First-principles data

Ru (ruthenium) [P6_3/mmc, hexagonal], W impurity on the (0001) surface, W adatom attached to the close-packed A step (square microfacet), one per 8.1 Å of step, unreconstructed vicinal (01-19) surface, alternating A and B steps, mean terrace width 10.5 Å / RPBE on rescaled PBEsol geometries / W magnetic moment 0.0 μ_B